Simulation summary

We ran GGA-PBEsol on the band of the antisymmetric Si-O stretch of O bonded to two Si (one mode per cell) at the reacting site after the step O-H* + SiMe3(NMe2) → O-SiMe3* + HNMe2 on α-quartz SiO2(0001) slab with geminal silanols at 9.7 per nm² (supercell cross-section 1.4 nm²) (remark: the product may have lower forms) and found that its average length of the stretching bonds is 1.658 Å.
We ran rev-vdW-DF2 on the band of the symmetric Ge-H stretch of GeH2 bonded to two Ge (one mode per cell) at the reacting site after the step Ge2H6(g) → Ge2H5* + H* (at the two atoms of one dimer (bare Si and bare Ge)) on otherwise hydrogen-saturated 2×1 silicon (001) surface (supercell cross-section 2.4 nm²) (remark: the product may have lower forms) and found that its average length of the stretching bonds is 1.547 Å.